First-principles data

Q: What does HSE06 give for the Si(Ge)^{0} defect (site 1 of 4) in GeSiC [#1] (48-atom cell)?
A: The DOS within ~0.4 eV of EF is 0.107 states/eV per atom.